crystal; case; theory; remark; result
uncovered W(100) substrate; one impact of a neutral 8 eV He atom, 0° off-normal, 0 K slab, initial line of flight 1.27 Å from W in the top layer and 1.01 Å from W at z = 1.5 Å, depth z positive into the slab from the outermost host atom; r²SCAN molecular dynamics; one trajectory, not a mean; "depth z of the projectile 0.7 fs into the simulation -3.27 Å; depth z of the projectile 4 fs into the simulation -2.62 Å; depth z of the projectile 7.4 fs into the simulation -1.97 Å; depth z of the projectile 10.8 fs into the simulation -1.32 Å; depth z of the projectile 14.7 fs into the simulation -0.69 Å; depth z of the projectile 15.6 fs into the simulation -0.57 Å"
(100) surface of silicon, initially bare with p(2×2) buckled dimers, after addition of 10.2 chlorine atoms per square nanometer; one impact of a neutral 25 eV Ar atom, incident along the normal, aimed at a point 0.1 Å from the highest Si atom, on a line that passes 1.85 Å from Cl 1.0 Å above the top and 0.10 Å from Si at the top, slab at 0 K, depths below the host's highest atom, negative above it; r²SCAN molecular dynamics; one trajectory, not a mean; "depth z of the projectile 1.2 fs into the simulation -4.20 Å; depth z of the projectile 7.1 fs into the simulation -3.55 Å; depth z of the projectile 13.1 fs into the simulation -2.90 Å; depth z of the projectile 19.2 fs into the simulation -2.26 Å; depth z of the projectile 26.5 fs into the simulation -1.63 Å; depth z of the projectile 30.4 fs into the simulation -1.42 Å"
uncovered Pt(111) substrate; one impact of a neutral 4 eV Xe atom, approach at 45° from perpendicular, extrapolated incoming path passing two first-layer Pt atoms at 0.70 and 1.57 Å, target temperature 0 K, depth increasing inward from the highest host atom; r²SCAN molecular dynamics; one trajectory, not a mean; "depth z of the projectile 167.1 fs into the simulation -1.94 Å; depth z of the projectile 179.1 fs into the simulation -1.98 Å; depth z of the projectile 215.1 fs into the simulation -2.33 Å; depth z of the projectile 251.1 fs into the simulation -2.79 Å; depth z of the projectile 323.1 fs into the simulation -3.76 Å; depth z of the projectile 359.1 fs into the simulation -4.23 Å"